Simulation summary

According to HSE06 + SOC, conduction electrons in MgGa<sub>2</sub>GeN<sub>4</sub> in #121 has a highest power factor over relaxation time (300 K) of 1.9 ×10¹⁰ W/(m K² s), a highest power factor over relaxation time (600 K) of 5.3 ×10¹⁰ W/(m K² s) and a highest power factor over relaxation time (900 K) of 9.5 ×10¹⁰ W/(m K² s). At the r2SCAN + SOC level, hole-type charge carriers in Cs<sub>2</sub>Au<sub>2</sub>SnS<sub>4</sub> in #70 shows a highest power factor over relaxation time (300 K) of 11 ×10¹⁰ W/(m K² s), a highest power factor over relaxation time (600 K) of 15 ×10¹⁰ W/(m K² s) and a highest power factor over relaxation time (900 K) of 16 ×10¹⁰ W/(m K² s). At the HSE06 + SOC level, electrons in SrO3 in Aea2 shows a highest power factor over relaxation time (300 K) of 4.6 ×10¹⁰ W/(m K² s), a highest power factor over relaxation time (600 K) of 13 ×10¹⁰ W/(m K² s) and a highest power factor over relaxation time (900 K) of 28 ×10¹⁰ W/(m K² s). According to HSE06 + SOC, conduction electrons in BaLaAgSe<sub>3</sub> in #63 has a highest power factor over relaxation time (300 K) of 3.8 ×10¹⁰ W/(m K² s), a highest power factor over relaxation time (600 K) of 11 ×10¹⁰ W/(m K² s) and a highest power factor over relaxation time (900 K) of 19 ×10¹⁰ W/(m K² s). According to r2SCAN + SOC, holes in Cu2In2TeS3 in C2 (remark: The undoped crystal's own electrons and holes change the coefficient by 10 μV/K or more up to 10¹⁹ per cm³ at 600 K and up to 10²⁰ at 900 K, and the second set's often at heavier doping and lower temperature too. Those values, of which some even have their sign reversed, hang on the gap, and on giving electrons and holes the same relaxation time. r2SCAN usually makes a gap too narrow. HSE06 gives these bands a gap of 1.01 eV) has a highest power factor over relaxation time (with a coefficient of at least 100 microvolt per K, 300 K) of 16 ×10¹⁰ W/(m K² s). At the r2SCAN + SOC level, conduction electrons in K<sub>2</sub>P<sub>3</sub> in #69 (remark: The undoped crystal's own electrons and holes change the coefficient by 10 μV/K or more up to 10¹⁸ per cm³ at 900 K, and the second set's often at heavier doping and lower temperature too. Those values hang on the gap, and on giving electrons and holes the same relaxation time. r2SCAN usually makes a gap too narrow. HSE06 gives these bands a gap of 1.28 eV) shows a highest power factor over relaxation time (300 K) of 5.9 ×10¹⁰ W/(m K² s), a highest power factor over relaxation time (600 K) of 18 ×10¹⁰ W/(m K² s) and a highest power factor over relaxation time (900 K) of 34 ×10¹⁰ W/(m K² s). According to HSE06 + SOC, electrons in Ca4Ni3C5 in C2/m has a highest power factor over relaxation time (300 K) of 0.90 ×10¹⁰ W/(m K² s), a highest power factor over relaxation time (600 K) of 3.2 ×10¹⁰ W/(m K² s) and a highest power factor over relaxation time (900 K) of 6.4 ×10¹⁰ W/(m K² s). At the HSE06 + SOC level, hole-type charge carriers in CdZn<sub>3</sub>S<sub>4</sub> in #215 shows a highest power factor over relaxation time (300 K) of 17 ×10¹⁰ W/(m K² s), a highest power factor over relaxation time (600 K) of 49 ×10¹⁰ W/(m K² s) and a highest power factor over relaxation time (900 K) of 87 ×10¹⁰ W/(m K² s). According to HSE06 + SOC, conduction electrons in RbAu(SeO<sub>4</sub>)<sub>2</sub> in #12 has a highest power factor over relaxation time (300 K) of 23 ×10¹⁰ W/(m K² s), a highest power factor over relaxation time (600 K) of 33 ×10¹⁰ W/(m K² s) and a highest power factor over relaxation time (900 K) of 39 ×10¹⁰ W/(m K² s). At the r2SCAN + SOC level, hole-type charge carriers in Sr-åkermanite (Sr<sub>2</sub>MgSi<sub>2</sub>O<sub>7</sub>) in #113 shows a highest power factor over relaxation time (300 K) of 18 ×10¹⁰ W/(m K² s), a highest power factor over relaxation time (600 K) of 25 ×10¹⁰ W/(m K² s) and a highest power factor over relaxation time (900 K) of 25 ×10¹⁰ W/(m K² s). According to r2SCAN + SOC, hole-type charge carriers in normal spinel MgAl<sub>2</sub>O<sub>4</sub> has a highest power factor over relaxation time (300 K) of 34 ×10¹⁰ W/(m K² s), a highest power factor over relaxation time (600 K) of 45 ×10¹⁰ W/(m K² s) and a highest power factor over relaxation time (900 K) of 46 ×10¹⁰ W/(m K² s). According to r2SCAN + SOC, electrons in CaGa2TeO6 in C2/c has a highest power factor over relaxation time (300 K) of 12 ×10¹⁰ W/(m K² s), a highest power factor over relaxation time (600 K) of 20 ×10¹⁰ W/(m K² s) and a highest power factor over relaxation time (900 K) of 24 ×10¹⁰ W/(m K² s).